First-principles data

compound	case	method	electron affinity [eV]
(11$\bar{2}$0)-oriented hexagonal antiperovskite Ba$_3$NSb surface	film thickness 7.6 Å	RPBE	0.59